rhombohedral BiFeO3, ε_biax = +2.25% in the (0001) plane | r2SCAN | net spin moment 0.0 μB/atom [experiment: BiFeO3 (perovskite): saturation moment per atom = 0.01 μB (in a saturating field, 5 K, weak ferromagnetism of canted antiferromagnet, epitaxial film, SQUID magnetometry)]